Calculated properties

Calculations on the reaction O(surface) + 2 HF(g) → 2 F(surface) + H2O(g) on fluorine-modified α-quartz SiO₂(0001), obtained from the bare siloxane-terminated surface by replacing 1.4 O/nm² with 2 F apiece (1.44 nm² cell) with RPBE//r2SCAN+rVV10 (remark: not checked against measurements) yield a mean energy of reaction for building up this coverage from zero of -1.71 eV and a mean differential reaction energy over the coverage step from 0.7 per nm² to this coverage of -1.64 eV.

Calculations on Cu in an interstitial position (Cuᵢ) in cubic strontium titanate in Pm3̄m (with the pure elements as reservoirs) with r2SCAN with HSE06 band edges (remark: a lower state may be missing; not checked against measurements) yield a defect formation energy at mid-gap of 2.33 eV and a most stable charge state with the Fermi level at midgap of 2 e.

With ωB97M-V//ωB97X-D3(BJ), we obtain for the dissociation of gaseous RuO₂Cl₂⁺ into RuO₂Cl and Cl⁺ (remark: not checked against measurements) an E_diss at 0 K of 4.80 eV.

With transition-state theory on r2SCAN+rVV10, we obtain for tetrakis(dimethylamido)zirconium adsorbed on Cu₂O(100) with 5.6 bridging OH/nm² (model of native copper oxide) (1.43 nm² cell, gas at 10 Pa) (remark: not checked against measurements; includes a rearrangement of the surface) a base-10 logarithm of the equilibrium fractional coverage of the intact adsorbate at 250 °C, without reactions of -2.8.